| formula | symmetry | case | method | remark | result |
|---|---|---|---|---|---|
| amorphous Al₂O₃ film on amorphous In₃GaZn₂O₈ | - | added S atom (bonded to 4 Al at 2.33 to 2.45 Å; 0.4 Å into the amorphous Al2O3 from the interface) at an O vacancy with added S (charge 0; 0.4 Å into the amorphous Al2O3 from the interface) in a stack | r2SCAN ΔSCF on HSE06 geometries | atoms' shifts narrowly missed their lab check; one small model of the interface; includes a wider rearrangement of the stack | core-level S 2p3/2 binding energy (on a scale that puts the mean O 1s line of the amorphous Al2O3 at 531 eV, calibrated to one measured line of each element) 160.65 eV |
| clean (2×2)-reconstructed InN(0001̄) with indium adatoms | - | reaction SiH4(g) → SiH3* + H* (dissociative adsorption; SiH3 goes to the N rest atom and H to the In adatom) at an adatom and the nearest rest atom (bare In and bare N), 1.30 nm² cell | r2SCAN+rVV10 | not checked against measurements | precursor-state adsorption energy before reaction (negative = bound) -0.77 eV; E(product) − E(separated reactants) -3.27 eV |
| gas-phase reaction HfCl4 + SiH3OSiOSiH3 → Hf(SiCl(OSiH3)2)Cl3 | - | second reactant: a molecular model of a twofold Si, which is a silylene; surface modeled: silica | transition-state theory with Eckart tunneling on ωB97M-V//ωB97X-D3(BJ) | not checked against measurements; overstated, as the saddle lies below the reactants | log10 of the bimolecular rate constant in cm³/(molecule·s) at 100 °C (high-pressure limit) -11.0; log10 of the bimolecular rate constant in cm³/(molecule·s) at 200 °C (high-pressure limit) -11.9 |
| OH on S's site in free-standing monolayer WSSe (Janus 2H) | - | - | HSE06 | - | q at EF = E_VBM + Eg/2 1 e; upper end of the range of stable charges 1 e; stable charge state, min. 0.00 e |
| a-SiO₂ with 4.1 OH/nm² | - | reaction O-H* + O-SiF3* → (O)2SiF2* + HF (later ligand exchange; following O-H* + SiF4 → O-SiF3* + HF; the grafted Si is bonded to one O of the surface), 1.45 nm² cell | RPBE//r2SCAN+rVV10 | not checked against measurements; one patch of a glass that a learned potential made | overall reaction energy, products separated 0.65 eV; reaction energy ΔE before by-product desorption, products adsorbed 0.64 eV; product desorption energy 0.01 eV |
| zircon-type ZrSiO₄ | - | ruthenium interstitial migration, path: the lowest for long-range travel, charge +1 | PBEsol | a change of spin could lower the barrier; a rival form or path lies close; the supercell may bias an open shell's anisotropy; not checked against measurements | rate of change of the diffusion barrier with equibiaxial tensile strain in the (001) plane -74 meV/%; dE_m/dε (uniaxial stress ∥ [100], tensile ε > 0) -35 meV/% |
| Cp abstraction from adsorbed AlCpCl2, giving adsorbed AlCl₂ and adsorbed Cp, on Al/Ir-terminated IrAl(110) | - | - | rev-vdW-DF2 | this method missed its lab check; an adsorbate's ring lies on the surface, and has nearly left its metal | activation energy from the adsorbed reactant 0.90 eV |
| surface reaction Si₂H₆* → SiH₃SiH₂* + H* on silicon-terminated tetragonal MoSi₂(112) precovered with 4.0 PF₃/nm² | - | 1.24 nm² cell | harmonic transition-state theory on rev-vdW-DF2 | this method missed its lab check on clean surfaces' barriers; the layer has a lower arrangement that the search missed; the surface itself rearranges; counts from the reactant's rearranged layer; the top may be too high, as its layer is in a higher form than the reactant's; the search may have missed a lower arrangement of the layer | decadic logarithm of the reactive sticking coefficient at 300 °C in the absence of blocking by the layer -3.7 |
| Si₃Ge (P-4m2) doped with nitrogen to 2.5×10²⁰ cm⁻³ (2.08% of the germanium sites) | - | ordered alloy, periodic array of neutral dopants, at the undoped r2SCAN lattice, site symmetry m | r2SCAN | not checked against measurements; another form is close in energy, and other methods may prefer it | mean linear eigenstrain of the cell -0.175 %; fractional change in the c lattice constant if the supercell were relaxed -0.174 %; strain normal to the c axis if the cell were allowed to relax -0.175 %; Δa/a per unit doping concentration -6.96 Å³; calculated band gap change due to dopant-induced lattice strain alone -0.012 eV |
| (001)-oriented polar orthorhombic Hf₀.₅Zr₀.₅O₂ (space group Pca2_1) between short-circuited (110)-oriented molybdenum electrodes | - | 8 cation planes thick, ordered alloy, bcc Mo strained to fit the film, abrupt single-domain model, polarization counted from cubic fluorite, with 1/2 O removed and 1/2 F added for each outermost cation at its top interface, at the top electrode | PBEsol with a finer k-mesh on r2SCAN+rVV10 geometries | the same calculation in r2SCAN+rVV10 missed its lab check; includes any change in the interface's bonding | electron barrier change ΔΦn upon polarization switching (away from the electrode minus toward it) -0.14 eV |
| wurtzite AlN with Mg on 18.8% of the cation sites and compensating vacancies on 6.25% of the N sites | - | stress-free, one quasi-random Al39Mg9N45 cell, uniform polarization reversal through the layered hexagonal structure | PBEsol | the same calculation in r2SCAN+rVV10 missed its lab check; real films switch at far lower fields | Ec,int from the path's maximum slope, forward direction 14.6 MV/cm; Ec,int from the path's maximum slope, backward direction 14.8 MV/cm |
| gas-phase dissociative ionization e⁻ + CrO2(NEtMe)2 → CrO(NEtMe)2 + O⁺ + 2 e⁻ | - | - | PBE0-D3(BJ)//ωB97X-D3(BJ) | not checked against measurements; the double hybrid and the other functionals disagree | thermochemical threshold at 0 K 18.50 eV |
| pristine palladium (111) substrate | - | reacted HBr (split into Br (on Pd) and H (on Pd)), coverage 0.95 per nm² | r2SCAN on r2SCAN+rVV10 geometries | other products may be lower | work function after adsorption 5.28 eV |
| the reaction Mo(CH2CHCH2)Cp(CO)2* → Mo(cyclo[CCHCHCHCH])(CH2CHCH2)(CO)2* + H* on Mo(321) precovered with 1.8 (Cp) per nm² | - | 1.67 nm² cell | harmonic transition-state theory on rev-vdW-DF2 | this method missed its lab check on clean surfaces' barriers; may be too fast, as any rise to the separated fragments isn't counted | decadic logarithm of the reactive sticking coefficient at 300 °C in the absence of blocking by the layer 0.0 |
| V_N defect in the interface region of Al₂SiO₅ on GaN(0001) | - | 6.1 Å into the GaN from interface 2, the N face, (000-1), of GaN against Al2SiO5, at a site bonded to 4 Ga | HSE06 | one site in one model; this method missed its lab check | isotropic 69Ga hyperfine splitting constant of the atom bearing the most spin density, in the +2 charge state 145.1 MHz |
| Sb on Bi's site in free-standing monolayer BiOCl | - | - | r2SCAN+rVV10 | one charge is never the lowest in HSE06 (negative U); such values missed their lab check | transition level ε(+/2+) measured from the VBM 0.84 eV; transition level ε(+/2+) measured down from the CBM 2.36 eV; (+2/+1) charge transition level relative to the vacuum level -6.88 eV; transition level ε(0/+) measured from the VBM 0.39 eV; transition level ε(0/+) measured down from the CBM 2.80 eV; (+1/0) charge transition level relative to the vacuum level -7.32 eV |
| Si vacancy with 4 added H atoms near the Si₃N₄/Si(001) interface | - | 3.8 Å into the Si from interface 1 | HSE06 | one site in one model; the defect moves or rebonds away from this site; includes a wider rearrangement of the stack; the carrier is trapped on other atoms nearby; not checked against measurements | ΔE_pass (molecular H₂ reference, EF at Si midgap, negative if exothermic) -2.81 eV |
| diamond (C) | - | substitutional oxygen complexed with substitutional tin, charge -1, spin 1/2, about C1 symmetry, nucleus: O with 1 C at 1.30 Å and 1 Sn at 1.84 Å, part of the defect, 1.87 Å from the atom with the most spin | HSE06 | - | smallest-magnitude principal value of the ¹⁷O hyperfine tensor -192 MHz; intermediate-magnitude principal value of the ¹⁷O hyperfine tensor -193 MHz; oxygen-17 hyperfine interaction tensor eigenvalue farthest from zero -226 MHz; core contribution to the ¹⁷O Fermi contact term 4.60 MHz |
| Re adatom on Ni(111) | - | - | RPBE | the same calculation in r2SCAN+rVV10 missed its lab check on barriers; functionals disagree on its spin | hopping barrier along the easiest diffusion direction 0.078 eV |
| 4H-SiC | P63mc | Cl on C's site next to Ti on Si's site, 4H polytype, charge -1, spin 1, on the quasi-cubic site of C and the quasi-cubic site of Si, about Cs symmetry, nucleus: Cl with 2 Si at 2.22 Å and 1 Ti at 2.37 Å, part of the defect, 2.37 Å from the atom with the most spin | PBEsol on HSE06 geometries | - | CQ(³⁵Cl) 19.6 MHz; spin density integrated over the atom's Voronoi cell 0.081 electrons |
| bare Si(001) slab with 2×1 surface periodicity | - | reaction AlCl3(g) → AlCl2* + Cl* (dissociative adsorption; the two halves go to the two atoms of one dimer) at whichever two nearby dimer atoms give the lowest path (bare Si and bare Si), 2.36 nm² cell | rev-vdW-DF2//r2SCAN+rVV10 | not checked against measurements | energy of adsorption of the unreacted species (exothermic taken as negative) -2.07 eV; E(product) − E(separated reactants) -1.85 eV; reaction energy from the separated reactants to the product, at the best site found -2.15 eV |
| reaction Ni(iPr-dad)* → Ni(CH3CH(CH2)NCHCHNCH(CH3)CH3)* + H* on Al-terminated NiAl(100) | - | iPr-dad: 1,4-diisopropyl-1,4-diazabutadiene | harmonic transition-state theory on optB88-vdW//rev-vdW-DF2 | the same calculation in rev-vdW-DF2 missed its lab check on barriers | log10 k_fwd (s⁻¹) at 200 °C 0.4; log10 k_fwd (s⁻¹) at 300 °C 2.5; log10 k_fwd (s⁻¹) at 400 °C 4.0; log10 of the reverse rate constant in s⁻¹ at 300 °C, per site at unit coverages -5.0 |
| the reaction Ni(CH2CHCH2)(Cp)* → Ni(cyclo[CCHCHCHCH])(CH2CHCH2)* + H* on Ni/Si-terminated NiSi(111) precovered with 4.3 I per nm² | - | 1.16 nm² cell | harmonic transition-state theory on optB88-vdW//rev-vdW-DF2 | the same calculation in rev-vdW-DF2 missed its lab check on clean surfaces' barriers; the barrier may be too high, as the path starts above the reactants' lowest state; the layer rearranges into a higher form than its reference, and a lower one may exist; any barrier to entering the layer is left out; may be too fast, as any rise to the separated fragments isn't counted | decadic logarithm of the reactive sticking coefficient at 300 °C in the absence of blocking by the layer -3.8 |
| wurtzite GaN | - | substitutional manganese impurity at the gallium site complexed with a substitutional sulfur impurity at the nitrogen site, net spin 4 μB at charge +1 and 5 μB at charge 0, in a metastable form at charge +1 | DD-r2SCAN | such values missed their lab check | full width at half maximum of the emission band at 0 K for electron capture at charge +1 0.48 eV |
| solution-phase reaction H₂O + Ge(GeH₃)₃(OGeH₃) → GeH₄ + Ge(OH)(GeH₃)₂(OGeH₃) (solvent: water) | - | undissociated molecules at 1 mol/L in pure water, no explicit solvent | LC-ωPBE-D3(BJ)/SMD//B3LYP-D4 | checked against only a few measurements | Gibbs free energy of reaction at 25 °C -6.8 kJ mol⁻¹ |
| metathesis reaction In(C₂H₅)₂F + Zn(C₂H₅)₂ → In(C₂H₅)₃ + Zn(C₂H₅)F in the gas phase | - | - | ωB97M-V//ωB97X-D3(BJ) | not checked against measurements; the saddle lies below the separated products; part of the path wasn't followed, so the barrier may be higher | enthalpy of activation at 298 K measured from the separated reactants along the singlet path -59.7 kJ mol⁻¹ |
| short-circuited IrAl(001)/wz-Ga₀.₆₇Sc₀.₃₃N(0001)/IrAl(001) heterostructure with each electrode terminated by its Ir plane | - | 8 cation planes thick, ordered alloy with zigzag chains of the rarer cation, CsCl-type IrAl strained to fit the film, abrupt single-domain model, planes counted from the interface that the polarization points away from | r2SCAN+rVV10 | not checked against measurements | mean cation Bader charge q_Bader in cation plane 1 1.69 e; mean cation Bader charge q_Bader in cation plane 2 1.70 e; mean cation Bader charge q_Bader in cation plane 3 1.70 e; mean cation Bader charge q_Bader in cation plane 4 1.70 e; mean cation Bader charge q_Bader in cation plane 5 1.70 e; mean cation Bader charge q_Bader in cation plane 6 1.70 e |
| bare Au(111) | - | ordered monolayer of the carboxylic acid C13H23F3O2 (R-COOH → RCOO* + ½ H2, R = 12,12,12-trifluorododecyl), 4.58 molecules per nm², 1 per cell | r2SCAN+rVV10 on rev-vdW-DF2 geometries | this kind of calculation missed its lab check; such changes were mostly too negative; without the herringbone reconstruction | ΔΦ 0.77 eV |
| reactant-side complex (gas-phase ligand exchange, IrCl₃ + SiH₂I₂ → IrCl₂I + SiH₂ClI) | - | triplet | r2SCAN-D4//ωB97X-D3(BJ) | not checked against measurements; strong spin-orbit coupling is left out | 298 K enthalpy referenced to the isolated reactants -127.4 kJ mol⁻¹ |
| a bilayer of ZrSSe (S-Zr-Se from the bottom) on SnSe2 in AbC BcA stacking | - | sites lettered from the bottom, anions in capitals, strained to a common lattice | HSE06-D3(BJ) on r2SCAN+rVV10 geometries | not checked against measurements; sensitive to the layer spacing, which this method didn't relax | ΔE_stack vs. AbC AbC 22.08 meV per unit cell |
| As2Se3 | C2/m | interstitial Li | r2SCAN+rVV10 with HSE06 band edges | the carriers may be the host's own; a lower state may be missing; a further charge may be stable; this method missed its lab check | single stable charge state of the dopant 1 e |
| product complex of the vapor-phase ligand redistribution RuHF₄ + BH₃ → RuH₂F₃ + BH₂F | - | quartet | ωB97M-V//ωB97X-D3(BJ) | not checked against measurements | 298 K enthalpy referenced to the isolated reactants -78.1 kJ mol⁻¹ |